Calculated properties

PbZn5Se6 [P3m1]; PBE; mean electron effective mass: 0.82 m_e
BaSc2HfO6 [I-42m]; SevenNet-0 (machine-learned potential); formation energy: -3.25 eV/atom
GaAl$_3$P$_2$As$_2$ [Pm, no. 6], +0.8% uniaxial strain along [001]; GFN1-xTB (tight binding); volume: 21.9 Å³/atom
ilmenite-type NaNbO3 [R-3]; PBE (remark: doubtful); hole mass (harmonic mean over directions): 2.770 m_e
SnSi$_3$O$_8$ [C2/m, no. 12], at 3 GPa; PBEsol; volume: 8.7 Å³/atom
Mg3Zn5O8 [Pm]; vdW-DF2; volume: 13.5 Å³/atom
NbZrV2Si4 [Pmm2]; rev-vdW-DF2 (remark: doubtful: it includes the strain energy of another functional's geometry); formation energy: -0.33 eV/atom
SnMoS2Se2 [P3m1], +1.6% biaxial strain in the (0001) plane; PBE+D3(BJ); strain normal to the (0001) plane: -1.417 %
YGa$_2$InN$_4$ [I$\bar{4}$m2, no. 119]; PBEsol; formation energy: -0.42 eV/atom
NaKNiF4 [I4mm], +1.2% biaxial strain in the (001) plane; LDA+U; largest spin moment on one atom: 1.756 μB
PtSSe [C2/m, no. 12], -1% uniaxial strain along [001]; optB88-vdW (remark: doubtful); density of states within about 0.2 eV of the Fermi level: 0.119 states/eV per atom
Lu2TaNbO8 [P2]; PBE; hole mass (harmonic mean over directions): 2.093 m_e
NaMgHBr$_2$ [Pmmm, no. 47], at 0.5 GPa; PBE; volume: 21.7 Å³/atom
In$_2$O$_3$ [Pnma, no. 62]; LDA; calculated band gap: 0.47 eV; vs observed: In2O3 (Ia-3): band gap = 2.8 eV (indirect)
TiMoHf$_2$ [Fm$\bar{3}$m, no. 225]; PBE; Poisson's ratio (Hill average): 0.372; longitudinal speed of sound in a polycrystal: 4.070 km/s; transverse speed of sound in a polycrystal: 1.838 km/s; elastic Debye temperature: 230.7 K
AlBAs$_2$ [R3m, no. 160]; HSE06; calculated band gap: 1.19 eV